{"formula": "bulk InSb (F-43m) in which 3.12% of the indium sites are occupied by germanium (impurity density 4.5×10²⁰ cm⁻³)", "case": "periodically arranged neutral impurities, cell dimensions from r2SCAN+rVV10 for the undoped crystal, no spin-orbit interaction", "xc": "LAK on r2SCAN geometries", "remark": "not checked against measurements", "change in energy on doping of the lowest level arising from the conduction band edge splitting [eV]": -0.255, "spectral weight of the lowest sublevel of the split CBM [%]": 72, "conduction band edge shift ΔEc on doping (second-lowest split level) [eV]": 0.325, "spectral weight of the second-lowest sublevel of the split CBM [%]": 24}
{"formula": "Cl-doped 2H-MoS2 (P63/mmc) with 2.08% of S sites substituted (7.7×10²⁰ cm⁻³)", "case": "bulk layered, fixed cell of the undoped crystal (r2SCAN+rVV10), periodic neutral dopants, mirror-only m site, SOC excluded", "xc": "r2SCAN on r2SCAN+rVV10 geometries", "remark": "not checked against measurements; another form is close in energy, and other methods may prefer it", "shift ΔE of the lowest CBM-derived majority-spin level upon doping [eV]": -0.521, "spectral weight of the lowest sublevel of the split conduction band edge (majority spin) [%]": 8, "energy change from undoped to doped crystal for the second-lowest majority-spin sublevel of the conduction band minimum [eV]": -0.072, "spectral weight of level 2 (second-lowest in energy) of the split conduction band edge, majority spin [%]": 25, "shift on doping of the third-lowest level of the split conduction band edge (majority spin) [eV]": -0.023, "majority-spin spectral weight of the third-lowest level of the split bottom of the conduction band [%]": 31}
{"formula": "S-doped Ge (Fd-3m, 3.4×10²⁰ cm⁻³, 0.781 at.% substitutional S)", "case": "periodic charge-neutral doping, pristine r2SCAN lattice constants, SOC not included, using the L-valley conduction band edge", "xc": "LAK on r2SCAN geometries", "remark": "not checked against measurements; its carriers are neither clearly free nor bound", "change in energy on doping of the lowest level arising from the conduction band edge splitting [eV]": -0.652, "spectral weight of the lowest sublevel of the split CBM [%]": 8, "conduction band edge shift ΔEc on doping (second-lowest split level) [eV]": -0.020, "spectral weight of the second-lowest sublevel of the split CBM [%]": 81, "change in energy on doping of the third-lowest component of the split conduction band edge [eV]": 0.211, "percentage spectral weight of the third-lowest split CBM level [%]": 8}
{"formula": "Ti-doped 2H-WSe2 (P63/mmc, 12.5% of W sites substituted, 2.0×10²¹ cm⁻³)", "case": "ordered uncharged dopants in a bulk layered crystal, r2SCAN+rVV10-optimized lattice of the undoped material, spin-orbit effects ignored", "xc": "LAK on r2SCAN+rVV10 geometries", "remark": "not checked against measurements; its carriers are neither clearly free nor bound", "change in energy on doping of the lowest level arising from the conduction band edge splitting [eV]": 0.085, "spectral weight of the lowest sublevel of the split CBM [%]": 66, "conduction band edge shift ΔEc on doping (second-lowest split level) [eV]": 0.280, "spectral weight of the second-lowest sublevel of the split CBM [%]": 23}
{"formula": "3C-SiC (F-43m) with Tl on 1.56% of the C sites (7.6×10²⁰ cm⁻³)", "case": "periodic array of neutral dopants, at the undoped r2SCAN lattice, no spin-orbit coupling", "xc": "LAK on r2SCAN geometries", "remark": "not checked against measurements", "shift ΔE of the lowest CBM-derived majority-spin level upon doping [eV]": -0.290, "spectral weight of the lowest sublevel of the split conduction band edge (majority spin) [%]": 31, "energy change from undoped to doped crystal for the second-lowest majority-spin sublevel of the conduction band minimum [eV]": 0.092, "spectral weight of level 2 (second-lowest in energy) of the split conduction band edge, majority spin [%]": 65}
{"formula": "F-doped 2H-MoS2 (P63/mmc, 6.25% of S sites substituted, 2.3×10²¹ cm⁻³)", "case": "bulk layered, fixed cell of the undoped crystal (r2SCAN+rVV10), periodic neutral dopants, mirror-only m site, SOC excluded", "xc": "r2SCAN on r2SCAN+rVV10 geometries", "remark": "not checked against measurements; another form is close in energy, and other methods may prefer it", "shift ΔE of the lowest CBM-derived majority-spin level upon doping [eV]": -0.983, "spectral weight of the lowest sublevel of the split conduction band edge (majority spin) [%]": 7, "energy change from undoped to doped crystal for the second-lowest majority-spin sublevel of the conduction band minimum [eV]": -0.217, "spectral weight of level 2 (second-lowest in energy) of the split conduction band edge, majority spin [%]": 24, "shift on doping of the third-lowest level of the split conduction band edge (majority spin) [eV]": -0.024, "majority-spin spectral weight of the third-lowest level of the split bottom of the conduction band [%]": 17}
{"formula": "Br-doped 2H-WSe2 (P63/mmc, 6.25% of Se sites substituted, 2.0×10²¹ cm⁻³)", "case": "ordered uncharged dopants in a bulk layered crystal, r2SCAN+rVV10-optimized lattice of the undoped material, spin-orbit effects ignored", "xc": "TASK on r2SCAN+rVV10 geometries", "remark": "not checked against measurements", "change in energy on doping of the lowest level arising from the conduction band edge splitting [eV]": -0.431, "spectral weight of the lowest sublevel of the split CBM [%]": 23, "conduction band edge shift ΔEc on doping (second-lowest split level) [eV]": -0.150, "spectral weight of the second-lowest sublevel of the split CBM [%]": 42, "change in energy on doping of the third-lowest component of the split conduction band edge [eV]": -0.073, "percentage spectral weight of the third-lowest split CBM level [%]": 17}
{"formula": "Ge (Fd-3m) with Ti on 3.12% of the Ge sites (1.4×10²¹ cm⁻³)", "case": "periodic array of neutral dopants, at the undoped r2SCAN lattice, no spin-orbit coupling, conduction band edge taken at L", "xc": "r2SCAN", "remark": "not checked against measurements", "change in energy on doping of the lowest level arising from the conduction band edge splitting [eV]": 0.056, "spectral weight of the lowest sublevel of the split CBM [%]": 65, "conduction band edge shift ΔEc on doping (second-lowest split level) [eV]": 0.537, "spectral weight of the second-lowest sublevel of the split CBM [%]": 10, "change in energy on doping of the third-lowest component of the split conduction band edge [eV]": 1.523, "percentage spectral weight of the third-lowest split CBM level [%]": 9}